First-principles data

r2SCAN with spin–orbit coupling gives C6H8B2O4 in P-1 a valence spin splitting of 0.00 meV, a valence spin splitting coefficient α of 0.00 eV Å, a conduction spin splitting of 0.00 meV and a conduction spin splitting coefficient α of 0.00 eV Å.